Simulation summary

We ran MS2 on a nanosheet of CdCl2-type cobalt chloride (thickness of 2 layers) and found that its maximum spin magnetic moment on a single atom is 2.545 μB.
When a neutral magnesium-on-praseodymium antisite defect in PrMg2 (Fd-3m, No. 227) (24-atom supercell, Mg-rich conditions) is calculated with GGA-PBE (remark: doubtful), the defect formation energy is 0.35 eV.
We ran HSE06@PBE on Te2GeO6 (P2_1/c, No. 14) and found that its calculated Eg (direct) is 5.399 eV.
When Re2NbTaHf2 (C2/m, No. 12) is calculated with SevenNet-0 (machine-learned potential), the volume is 18.7 Å³ per atom.
When Ga4AlAs3Sb2 (Cm) is calculated with LDA, the volume is 24.6 Å³ per atom.
We ran LDA on CrMoSi2(001) (P2_1, No. 4) (slab thickness = 14.1 Å) (remark: doubtful: it includes the strain energy of another functional's geometry) and found that its surface energy per unit area is 2.66 J/m2.
We ran GGA-PBE on the (010) surface of MoAl2 (Cmmm) (6.1 Å film) and found that its work function φ is 4.28 eV.
We ran r²SCAN on Hf2LaKO6(100) (Imm2, No. 44) (slab thickness = 11.7 Å) (remark: doubtful: it includes the strain energy of another functional's geometry) and found that its surface energy per unit area is 1.23 J/m2.
When Ti2HfN3(110) (I4/mmm, No. 139) (slab thickness = 6.5 Å) is calculated with GGA-PBEsol, the average nearest-neighbour interatomic distance is 2.064 Å, the vertical distance between the film's topmost and bottommost nuclei is 4.537 Å and the minimum atomic pair distance r_min is 1.980 Å.
We ran r2SCAN+rVV10 on a nanosheet of GeCr2SiTe6 (R3, No. 146) (1L) (remark: doubtful: it includes the strain energy of another functional's geometry) and found that its E_form is -0.23 eV/atom.
When GaIn2PAs2(010) (Cm, No. 8) (slab thickness = 6.2 Å) is calculated with RPBE, the calculated band gap Eg is 0.49 eV.
When a nanosheet of stibnite (antimony trisulfide) (thickness of 3 layers) is calculated with r2SCAN+D3(BJ), the average nearest-neighbour interatomic distance is 2.500 Å, the separation of the outermost nuclei along the surface normal is 16.21 Å and the mean interlayer distance is 5.748 Å.
When AlInO3(11-20) (R3c, No. 161) (slab thickness = 5.2 Å) is calculated with MACE-MPA-0 (machine-learned potential), the surface energy per unit area is 1.12 J/m2.
When lithium on the gold site in AuLa (Cmcm, No. 63) (-0.5% (001) epitaxial strain, dopant fraction 1/12) is calculated with GGA-PBEsol, the energy of substitution is 1.83 eV.
We ran LDA on neutral oxygen in an interstitial position in ZrTiS2Se2 (P-3m1, No. 164) (24-atom cell, chemical potentials of the pure elements) (remark: doubtful: it includes the strain energy of another functional's geometry) and found that its defect formation energy is 0.17 eV.
When hexagonal close-packed nickel(0001) (slab thickness = 4.1 Å) is calculated with GGA-PBE, the magnetization M is 0.67 Bohr magnetons per atom.
We ran GGA-PBE on tungsten on the zirconium site (site 2 of 2) in Ta2Zr3C5 (C2/m, No. 12) (substitution level 1/9) (remark: doubtful) and found that its energy of substitution is 2.40 eV.
When GaInPAs (Pmm2, No. 25) is calculated with GGA-PBEsol, the lattice parameter along the a axis is 4.050 Å, the length of lattice vector b is 4.076 Å, the cell length c is 5.800 Å, the ρ is 5.037 g/cm^3, the average nearest-neighbour interatomic distance is 2.449 Å and the Ga–neighbour distance averaged over the 4 closest atoms is 2.429 Å.
When a neutral vacant chlorine site in rock-salt silver chloride (32-atom supercell, Ag-rich conditions) is calculated with LDA, the defect formation energy is 0.54 eV.
When ZnMgGeSiN4 (P1, No. 1) is calculated with LDA (remark: doubtful: the cell isn't fully relaxed), the E_form is -1.03 eV/atom.
We ran r²SCAN on 3C-aluminum nitride and found that its isotropic aggregate VP is 10.89 km s⁻¹, its polycrystalline transverse sound velocity is 6.366 km s⁻¹ and its Debye temperature derived from elastic moduli is 961.9 K. When AlN (P63mc) is measured, the Debye temperature is 950 K. When AlN (wurtzite, P63mc) is measured, the longitudinal speed of sound is 10127 m/s and the transverse speed of sound is 6333 m/s.
When a (10-10) film of MnPdGe (about 10 Å thick) is calculated with RPBE, the DOS within ~0.2 eV of EF is 0.416 states/eV per atom, the spin polarization P close to the Fermi level is -34.69 % and the maximum spin magnetic moment on a single atom is 3.564 μB.
When a neutral vacant oxygen site (next to 1 Sn and 1 Zr) in SnZrBa2O6 (P4/mmm, No. 123) (30-atom cell, chemical potentials of the pure elements) is calculated with SevenNet-l3i5 (machine-learned potential), the defect formation energy is 4.23 eV.
We ran HSE on a nanosheet of Bi2Sb4Se6Te3 and found that its ionization potential (IP) is 5.82 eV.
When Al2BAs3(11-20) (P3m1, No. 156) (slab thickness = 7.6 Å) is calculated with GGA-PBEsol, the average nearest-neighbour interatomic distance is 2.243 Å, the vertical distance between the film's topmost and bottommost nuclei is 6.635 Å and the minimum atomic pair distance r_min is 2.044 Å.
We ran GGA-PBE on the (110) surface of Na2BrF (P4/mmm) (14.0 Å film) and found that its electron affinity χ is 2.07 eV.
When alpha-quartz silica(0001) (P3_221, No. 154) (slab thickness = 5.5 Å) is calculated with PBE+D3(BJ) (remark: doubtful: it includes the strain energy of another functional's geometry), the surface energy per unit area is 2.35 J/m2. Measurements on SiO2 (quartz, P3121) find a mean surface energy of 0.78 J/m² (powder).
When vacancy-ordered double perovskite rubidium hexaiodoplatinate is calculated with PET-MAD-S 1.6 (machine-learned potential), the isotropic aggregate VP is 1.930 km s⁻¹, the polycrystalline transverse sound velocity is 1.097 km s⁻¹ and the Debye temperature derived from elastic moduli is 105.7 K.
When Cd4SeS3 (P-43m, No. 215) is calculated with r²SCAN, the volume is 26.3 Å³ per atom.
We ran GGA-PBEsol on gallium on the mercury site (site 2 of 2) in Hg3CdSe4 (P-42m, No. 111) (-0.5% (001) epitaxial strain, dopant fraction 1/12) (remark: doubtful) and found that its energy of substitution is -0.46 eV.
We ran GGA-PBEsol on Ru4Nb3Ta (Cmmm, No. 65) and found that its bulk modulus K is 259 GPa.
We ran GGA-PBEsol on N substituting for O (next to 1 Hf, 1 Ti and 1 V) in Hf2TiVO8 (Cm) (12.5% N) and found that its total spin moment per cell is 0.000 μB.